Calculated properties

Crystal	Case	Method	Remark	Result
aqueous-phase Ge–Ge cleavage reaction of GeH2(GeH3)-GeH3 (a cluster model for Ge) with F⁻	extra explicit H2O: 4, etchant: 1 mol/L, pathway: direct, no adduct	r2SCAN-D4/SMD//B3LYP-D4	this method missed its lab check; no saddle was found, so a constrained structure stands in for it	TS1 Gibbs energy minus the sum of the isolated reactant Gibbs energies (Ge-F formation, Ge-Ge scission, T = 25 °C) 143.7 kJ/mol; relative free energy of TS2 at 25 °C (Ge-O bond formation, separated reactants taken as zero) 140.8 kJ/mol
Si(111)-H (one H per top Si atom) with F substituted for H at 5.2 nm⁻²	one impact of a neutral 25 eV Ar atom, normal incidence aimed 1.28 Å from F and 1.25 Å from Si, these being 1.6 Å above and 0.1 Å below the top respectively, slab at 0 K, at F_max on the projectile	r2SCAN molecular dynamics	one trajectory, not a mean	force F exerted on the projectile 15.2 eV/Å; instantaneous distance of the projectile from the nearest fluorine atom 1.76 angstrom; projectile depth below the topmost host atom (negative if above) -2.37 angstrom; kinetic energy (KE) of the impinging particle 18.41 eV